Calculated properties

polar Pca2₁ Hf0.5Zr0.5O2 containing Y on 6.25% of cation sites together with compensating O-site vacancies on 1.56% of O sites, (111) film, -1% biaxial strain, one Hf15Zr15Y2O63 SQS | LDA (remark: not checked against measurements) | average clamped static dielectric constant: 22.3 | εzz^S (static, z along the film normal): 22.5 | average high-frequency dielectric constant ε∞: 5.25 | static relative permittivity εr along the long axis a at constant strain: 19.4 | κ along b (static, fixed strain): 23.7 | polar-axis (c) static dielectric constant, strain-clamped: 23.8
superlattice of alternating (110) layers of perovskite SrTiO3 and CaTiO3, 1 and 1 cation planes in turn, stress-free, space group P42mc, pseudocubic axes a ≤ b, single domain at 0 K and fixed strain | r²SCAN+rVV10 with PBEsol's Born charges and ε∞ (remark: this method missed its lab check; the cell is polar, so this may be a frozen ferroelectric's response; omits the quantum motion that keeps real SrTiO3 non-polar) | average total (electronic + ionic) dielectric constant: 115 | out-of-plane static dielectric constant: 151 | static εr (E ∥ a): 151 | static dielectric constant along b: 151 | static permittivity εc: 42.3
polar Pca2₁ HfO2 containing Ba on 3.12% of cation sites together with compensating O-site vacancies on 1.56% of O sites, (001) film, 0% biaxial strain, one Hf31BaO63 SQS | PBEsol (remark: not checked against measurements) | average clamped static dielectric constant: 22.6 | εzz^S (static, z along the film normal): 23.2 | average high-frequency dielectric constant ε∞: 5.11 | static relative permittivity εr along the long axis a at constant strain: 20.5 | κ along b (static, fixed strain): 24.2 | polar-axis (c) static dielectric constant, strain-clamped: 23.2
polar orthorhombic (Pca21) HfO2 with Sr on 3.12% of the cation sites and compensating vacancies on 1.56% of the O sites, (001) film at +1% biaxial strain, one quasi-random Hf31SrO63 cell | PBEsol (remark: not checked against measurements) | average clamped static dielectric constant: 23.6 | εzz^S (static, z along the film normal): 23.9 | average high-frequency dielectric constant ε∞: 5.07 | static relative permittivity εr along the long axis a at constant strain: 21.0 | κ along b (static, fixed strain): 25.8 | polar-axis (c) static dielectric constant, strain-clamped: 23.9
tetragonal (P42/nmc) ZrO2, clamped to the polar phase's (011) plane at +1% biaxial strain, in its own lowest orientation | r²SCAN (remark: the same calculation in r2SCAN+rVV10 missed its lab check; functionals disagree widely) | average clamped static dielectric constant: 101.5 | static permittivity normal to the film at fixed strain, with its fourfold axis in the film's plane: 67.2 | lowest eigenvalue of the clamped static dielectric tensor: 17.4 | intermediate principal static dielectric constant at constant strain: 67.2 | ε_max^S (static, largest principal value): 219.9
Ruddlesden-Popper Sr2TiO4, (001) film clamped to the lattice of LaNiO3, space group I4/mmm, the ideal Ruddlesden-Popper cell's axes a ≤ b, single domain at 0 K and fixed strain | PBEsol (remark: the same calculation in r2SCAN+rVV10 missed its lab check) | average total (electronic + ionic) dielectric constant: 39.8 | out-of-plane static dielectric constant: 23.1 | static εr (E ∥ a): 48.1 | static dielectric constant along b: 48.1 | static permittivity εc: 23.1
polar Pca2₁ HfO2 containing Nd on 6.25% of cation sites together with compensating O-site vacancies on 1.56% of O sites, (111) film, -2% biaxial strain, one Hf30Nd2O63 SQS | PBEsol (remark: not checked against measurements) | average clamped static dielectric constant: 22.4 | εzz^S (static, z along the film normal): 24.4 | average high-frequency dielectric constant ε∞: 5.09 | static relative permittivity εr along the long axis a at constant strain: 19.7 | κ along b (static, fixed strain): 23.7 | polar-axis (c) static dielectric constant, strain-clamped: 23.8
P42/nmc tetragonal ZrO2, Mg on 9.38% of cation sites, compensating O vacancies on 4.69% of O sites, no applied stress, one SQS realization with cell contents Zr29Mg3O61 | r²SCAN (remark: the same calculation in r2SCAN+rVV10 missed its lab check; the atoms moved further after the cell was relaxed, which leaves some stress) | average clamped static dielectric constant: 36.1 | lowest eigenvalue of the clamped static dielectric tensor: 23.7 | intermediate principal static dielectric constant at constant strain: 41.2 | ε_max^S (static, largest principal value): 43.3